Within PBEsol, a neutral N-site vacancy (V_{N}) (next to 1 P) in La3N3Ni2P2 (No. 139) (50-atom cell, from the pure elements) is found to have a defect formation energy of 2.0 eV.
A neutral Cd-site vacancy (V_{Cd}) (site 1 of 4) in Cd4HgZn3Se8 (cadmium mercury zinc selenide) (No. 8) (32-atom cell, from the pure elements) was studied in HSE06 (remark: doubtful: it includes the strain energy of another functional's geometry), where its defect formation energy equals 4.2 eV.
A neutral S antisite on the Sn site (S_{Sn}) (site 2 of 2) in TiSnS4 (titanium tin sulfide) (No. 156) (36-atom cell, from the pure elements) was studied in TPSS (remark: doubtful: it includes the strain energy of another functional's geometry), where its defect formation energy equals 3.0 eV.
Within r2SCAN, a neutral Mn antisite on the Si site (Mn_{Si}) in WMn2Si (tungsten manganese silicide) (No. 123) (32-atom cell, from the pure elements) is found to have a defect formation energy of 0.8 eV.
A neutral Ar interstitial in SrSn2Te3 (Pmc21) (24-atom cell, from the pure elements) was studied in PBEsol, where its defect formation energy equals 2.2 eV.
A neutral Sc-site vacancy (V_{Sc}) in Sc2WBiO8 (scandium tungsten bismuth oxide) (No. 65) (24-atom cell, from the pure elements) was studied in optB88-vdW (remark: doubtful: it includes the strain energy of another functional's geometry), where its defect formation energy equals 13.3 eV.
A neutral S vacancy (site 3 of 10) in NbW4S10 (Cm) (30-atom cell, from the pure elements) was studied in r²SCAN-L (remark: doubtful: it includes the strain energy of another functional's geometry), where its defect formation energy equals 3.0 eV.
Within HSE06, a neutral Pt antisite on the Nb site (Pt_{Nb}) in Nb2Mn3Pt intermetallic (No. 166) (24-atom cell, from the pure elements) (remark: doubtful: it includes the strain energy of another functional's geometry) is found to have a defect formation energy of -0.2 eV.
Within r2SCAN, a neutral H interstitial in In3AlP3Sb (Cm) (32-atom cell, from the pure elements) (remark: doubtful) is found to have a defect formation energy of 1.5 eV.
A neutral O interstitial in RuNi3Si4 (R3) (32-atom cell, from the pure elements) was studied in HSE06 (remark: doubtful: it includes the strain energy of another functional's geometry), where its defect formation energy equals -0.5 eV.
A neutral Zn vacancy in Ca3Pt7Zn2 (C2/m) (36-atom cell, from the pure elements) was studied in PET-OMAD-S (machine-learned potential), where its defect formation energy equals 1.7 eV.
Within LAK, a neutral Zr-on-Mg antisite in MgZr3O (Pm-3m) (35-atom cell, from the pure elements) (remark: doubtful: it includes the strain energy of another functional's geometry) is found to have a defect formation energy of -0.4 eV.
A neutral In vacancy (site 2 of 2) in Zr12In3Ga (P4/mmm) (32-atom cell, from the pure elements) was studied in mBEEF (remark: doubtful: it includes the strain energy of another functional's geometry), where its defect formation energy equals 3.9 eV.
Within r2SCAN, a neutral W antisite on the Mn site (W_{Mn}) in WCrMn4 intermetallic (No. 216) (24-atom cell, from the pure elements) (remark: doubtful: the cells may differ in a second way, such as a distortion that only some of them made, so their differences needn't come from the stated change) is found to have a defect formation energy of 0.2 eV.
Within r²SCAN+D3(BJ), a neutral vanadium antisite on the Ta site in VTaO4 (vanadium tantalum oxide) (No. 13) (24-atom cell, from the pure elements) is found to have a defect formation energy of 2.2 eV.
A neutral Ag antisite on the Sn site (Ag_{Sn}) in Ag2SnBiTe4 (silver tin bismuth telluride) (No. 10) (32-atom cell, from the pure elements) was studied in r²SCAN+SOC (remark: doubtful: it includes the strain energy of another functional's geometry), where its defect formation energy equals 0.8 eV.